Computed values

Within r2SCAN on HSE06 geometries, a nitrogen dopant on an oxygen site (N<sub>O</sub>) in theta-alumina (charge +2, spin 1/2, on the O site with 3 Al at a mean 1.83 Å, about C1 symmetry, nucleus: O with 3 Al at 1.76 to 1.87 Å, 2.56 Å from the atom with the most spin) (remark: in a test radical the isotropic part was over 25% off the all-electron value) is found to have a ¹⁷O isotropic hyperfine coupling constant of -8.79 MHz and an anisotropic ¹⁷O hyperfine coupling constant b (A∥ = a + 2b) of -5.25 MHz. Within PBEsol on HSE06 geometries, a mercury dopant on a gallium site (Hg<sub>Ga</sub>) in IGZO (InGaZnO<sub>4</sub>) (space group P2/m, No. 10) (Ga and Zn ordered in rows, charge 0, spin 1/2, about Cs symmetry, nucleus: O with 1 Hg at 2.09 Å and 3 In at 2.19 to 2.22 Å, 4.27 Å from the atom with the most spin) is found to have a ¹⁷O isotropic hyperfine coupling constant of -21.6 MHz, an anisotropic ¹⁷O hyperfine coupling constant b (A∥ = a + 2b) of -21.4 MHz, a ¹⁷O quadrupolar coupling constant C<sub>Q</sub> of -5.00 MHz and an integrated spin magnetization in the atom's Voronoi volume of 0.133 electrons. The carbon-boron pair (C<sub>O</sub>–B<sub>Si</sub>) in low quartz (silica) (charge 0, spin 1/2, about C1 symmetry, nucleus: O with 2 Si at 1.61 to 1.63 Å, 2.93 Å from the atom with the most spin) was studied in HSE06, where its ¹⁷O isotropic hyperfine coupling constant equals -10.2 MHz, its anisotropic ¹⁷O hyperfine coupling constant b (A∥ = a + 2b) equals -1.68 MHz, its ¹⁷O quadrupolar coupling constant C<sub>Q</sub> equals -5.69 MHz, its EFG asymmetry parameter η equals 0.11, its integrated spin magnetization in the atom's Voronoi volume equals 0.012 electrons and its s-projected spin magnetization within the atom's PAW sphere equals 0.001 electrons. A gold interstitial defect (Au<sub>i</sub>) in baddeleyite-type hafnium oxide (charge +2, spin 1/2, about Ci symmetry, nucleus: O with 1 Au at 2.09 Å and 3 Hf at 2.13 to 2.26 Å, 2.09 Å from the atom with the most spin, mean of 2 alike) was studied in r2SCAN on HSE06 geometries (remark: this charge is never the stable one; in a test radical the isotropic part was over 25% off the all-electron value), where its ¹⁷O isotropic hyperfine coupling constant equals -46.1 MHz and its anisotropic ¹⁷O hyperfine coupling constant b (A∥ = a + 2b) equals -23.5 MHz. Within r2SCAN on HSE06 geometries, interstitial gallium (Ga<sub>i</sub>) in beta-gallium oxide (space group C2/m, No. 12) (charge +2, spin 1/2, about Cs symmetry, nucleus: O with 3 Ga at 1.80 to 1.92 Å, 5.07 Å from the atom with the most spin, mean of 2 alike) (remark: this charge is never the stable one; in a test radical the isotropic part was over 25% off the all-electron value) is found to have a ¹⁷O isotropic hyperfine coupling constant of -5.26 MHz and an anisotropic ¹⁷O hyperfine coupling constant b (A∥ = a + 2b) of -0.46 MHz. Within DD-PBE0 on HSE06 geometries, an oxygen divacancy (V<sub>O</sub>–V<sub>O</sub>) in monoclinic zirconia (space group P2<sub>1</sub>/c, No. 14) (charge -1, spin 1/2, on the O site with 4 Zr at a mean 2.21 Å and the O site with 4 Zr at a mean 2.21 Å, about Ci symmetry, nucleus: O with 3 Zr at 2.05 to 2.13 Å, 3.66 Å from the atom with the most spin, mean of 2 alike) is found to have a ¹⁷O isotropic hyperfine coupling constant of -3.25 MHz, an anisotropic ¹⁷O hyperfine coupling constant b (A∥ = a + 2b) of -1.52 MHz, a ¹⁷O quadrupolar coupling constant C<sub>Q</sub> of 0.54 MHz and an integrated spin magnetization in the atom's Voronoi volume of 0.028 electrons. Within HSE06, a vacancy of O next to a vacancy of O in wurtzite ZnO (space group P63mc) (charge +1, spin 1/2, about C1 symmetry, nucleus: O with 4 Zn at 1.94 to 1.99 Å, 1.94 Å from the atom with the most spin, mean of 2 alike) (remark: this charge is never the stable one) is found to have a ¹⁷O isotropic hyperfine coupling constant of -19.1 MHz, an anisotropic ¹⁷O hyperfine coupling constant b (A∥ = a + 2b) of -4.01 MHz, a ¹⁷O quadrupolar coupling constant C<sub>Q</sub> of -0.90 MHz, an EFG asymmetry parameter η of 0.16, an integrated spin magnetization in the atom's Voronoi volume of 0.026 electrons and a s-projected spin magnetization within the atom's PAW sphere of 0.002 electrons. A copper dopant on an indium site (Cu<sub>In</sub>) in cubic indium oxide (charge 0, spin 1, on the In site with 6 O at a mean 2.18 Å, about S6 symmetry, nucleus: O with 1 Cu at 2.06 Å and 3 In at 2.16 to 2.22 Å, 2.06 Å from the atom with the most spin, mean of 6 alike) was studied in HSE06, where its ¹⁷O isotropic hyperfine coupling constant equals -23.8 MHz, its anisotropic ¹⁷O hyperfine coupling constant b (A∥ = a + 2b) equals -13.0 MHz, its ¹⁷O quadrupolar coupling constant C<sub>Q</sub> equals -3.04 MHz, its EFG asymmetry parameter η equals 0.62, its integrated spin magnetization in the atom's Voronoi volume equals 0.151 electrons and its s-projected spin magnetization within the atom's PAW sphere equals 0.007 electrons.